With RPBE//rev-vdW-DF2, we obtain for the C₂H₆ adsorbate on Pt(111) (remark: the same calculation in rev-vdW-DF2 missed its lab check) a chemisorption or physisorption energy (negative if bound) of 0.20 eV and a formation energy with CH₄(g) and H₂(g) as reference states of 1.03 eV. Calculations on pyridine adsorbed on aminated monoclinic HfO2(001), with 3.8 bridging NH2 and 3.8 bridging OH per nm² (coverage 0.95 per nm², intact) with RPA@PBEsol//r2SCAN+rVV10 (remark: not checked against measurements; the surface is metastable, as it has a lower form) yield an E_slab+ads − E_slab − E_ads,free of -0.75 eV. Calculations on SiH₃N(CH₃)₂ on the N(CH₃)₂-modified CoSi₂(111) slab (silicon termination, initial N(CH₃)₂ surface density 3.6 per nm²) (supercell area of 1.12 nm²) with rev-vdW-DF2 (remark: this method missed its lab check on clean surfaces) yield a chemisorption or physisorption energy (negative if bound) of -0.45 eV. With rev-vdW-DF2//r2SCAN+rVV10, we obtain for GaMe3 adsorbed on fluorinated bixbyite In2O3(111), with 3.4 bridging F per nm² (coverage 0.56 per nm², intact) (remark: not checked against measurements; at best metastable, as a reacted form is lower in r2SCAN+rVV10) an E_slab+ads − E_slab − E_ads,free of -1.00 eV.